Simulation summary

| formula | space group | case | experiment | method | result |
|---|---|---|---|---|---|
| GaBNP | No. 156 | - | - | GGA-PBEsol | density 4.452 g cm⁻³; average nearest-neighbor distance ⟨dNN⟩ 1.774 angstrom; length of lattice vector a 3.179 angstrom; c 5.350 angstrom; average Ga-site bond length (3 nearest neighbors) 1.963 angstrom |
| V₆GeSi | No. 200 | uniaxial strain ε = +2.4% along [001] | - | GGA-PBE | density 6.322 g cm⁻³; average nearest-neighbor distance ⟨dNN⟩ 2.395 angstrom; shortest Si–neighbor distance in the first coordination shell 2.623 angstrom; longest Si bond length in the first coordination shell 2.668 angstrom; avg. transverse strain εT -0.758 % |
| Sn₄S₅Se₃ | No. 8 | - | - | PBE+D3(BJ) | density 5.097 g cm⁻³; average nearest-neighbor distance ⟨dNN⟩ 2.624 angstrom; length of lattice vector a 24.42 angstrom; b-axis length 3.733 angstrom; c 6.462 angstrom; conventional-cell β 105.3 deg |
| TiSiC₂ | No. 186 | - | - | GGA-PBE | density 3.506 g cm⁻³; average nearest-neighbor distance ⟨dNN⟩ 1.940 angstrom; length of lattice vector a 3.193 angstrom; c 10.72 angstrom; average Ti-site bond length (4 nearest neighbors) 2.026 angstrom |
| YPdGe | F-43m | - | - | GGA-PBE | density 6.696 g cm⁻³; average nearest-neighbor distance ⟨dNN⟩ 2.784 angstrom; length of lattice vector a 6.430 angstrom; average Ge-site bond length (4 nearest neighbors) 2.784 angstrom |
| Ba2TiO4 | I4/mmm | - | Ba2TiO4 (P21/c): density 5.3 g/cm³ (pycnometric) | GGA-PBEsol | density 6.072 g cm⁻³; average nearest-neighbor distance ⟨dNN⟩ 2.200 angstrom; length of lattice vector a 3.993 angstrom; c 13.26 angstrom; average Ti-site bond length (6 nearest neighbors) 1.989 angstrom |
| CdHg3Se4 | P-43m | -0.5% biaxial strain in the (001) plane | - | r²SCAN | density 7.263 g cm⁻³; average nearest-neighbor distance ⟨dNN⟩ 2.667 angstrom; shortest Se–neighbor distance in the first coordination shell 2.660 angstrom; longest Se bond length in the first coordination shell 2.679 angstrom; out-of-plane strain ε⊥ for the (001) orientation 0.784 % |
| Ag2Pb | P6/mmm | - | - | GGA-PBE | density 10.40 g cm⁻³; average nearest-neighbor distance ⟨dNN⟩ 2.957 angstrom; length of lattice vector a 4.863 angstrom; c 3.295 angstrom; average Pb-site bond length (14 nearest neighbors) 3.261 angstrom |
| Ti₃N₂P₂ | No. 11 | - | - | GGA-PBEsol | density 3.719 g cm⁻³; average nearest-neighbor distance ⟨dNN⟩ 2.030 angstrom; length of lattice vector a 7.096 angstrom; b-axis length 4.471 angstrom; c 7.322 angstrom; conventional-cell β 116.1 deg |
| NbBGe₂ | No. 156 | - | - | r²SCAN | density 6.020 g cm⁻³; average nearest-neighbor distance ⟨dNN⟩ 2.270 angstrom; length of lattice vector a 3.784 angstrom; c 5.538 angstrom; average Nb-site bond length (7 nearest neighbors) 2.513 angstrom |
| MoZr₂N₃ | No. 164 | - | - | LDA | density 8.140 g cm⁻³; average nearest-neighbor distance ⟨dNN⟩ 2.204 angstrom; length of lattice vector a 3.163 angstrom; c 7.544 angstrom; average Mo-site bond length (6 nearest neighbors) 2.174 angstrom |
| chalcopyrite CuGaTe₂ | - | - | density 5.99 g/cm³ (chalcopyrite), a = 6 Å (chalcopyrite, 300 K) | GGA-PBEsol | density 6.027 g cm⁻³; average nearest-neighbor distance ⟨dNN⟩ 2.566 angstrom; length of lattice vector a 5.984 angstrom; c 11.95 angstrom; average Ga-site bond length (4 nearest neighbors) 2.642 angstrom |
| EuAgO₂ | No. 166 | - | - | GGA-PBE | density 6.755 g cm⁻³; average nearest-neighbor distance ⟨dNN⟩ 2.127 angstrom; length of lattice vector a 3.661 angstrom; c 18.54 angstrom; average Ag-site bond length (2 nearest neighbors) 2.052 angstrom |
| Pb₄C₃Ge | No. 215 | uniaxial strain ε = +1.5% along [110] | - | GGA-PBE | density 8.664 g cm⁻³; average nearest-neighbor distance ⟨dNN⟩ 2.415 angstrom; shortest Ge–neighbor distance in the first coordination shell 2.617 angstrom; longest Ge bond length in the first coordination shell 2.623 angstrom; avg. transverse strain εT -0.400 % |
| NaLaHf2Se6 | Amm2 | - | - | GGA-PBE | density 5.749 g cm⁻³; average nearest-neighbor distance ⟨dNN⟩ 2.680 angstrom; length of lattice vector a 10.41 angstrom; b-axis length 7.242 angstrom; c 7.604 angstrom; average Se-site bond length (2 nearest neighbors) 2.630 angstrom |
| InGaTe2 | I4cm | - | - | rev-vdW-DF2 | density 6.066 g cm⁻³; average nearest-neighbor distance ⟨dNN⟩ 2.857 angstrom; length of lattice vector a 8.425 angstrom; c 6.784 angstrom; smallest separation between any gallium atom and another atom 2.679 angstrom |